Calculated properties

- NaLiCuSb (space group F-43m): HSE06 formation energy -0.40 eV per atom
- CaBi2Te2S2 (space group R-3m): HSE06 with spin-orbit coupling excess of the least direct gap over the band gap by HSE06 with spin-orbit coupling 0.00 eV, narrowing of HSE06's band gap by spin-orbit coupling 1.09 eV
- 2H-barium nickelate (space group P6_3/mmc, No. 194): r²SCAN+U formation energy -1.88 eV per atom
- SrAu2Al2 (space group P4/nmm, No. 129): r2SCAN shear modulus 29 GPa, Young's modulus 79 GPa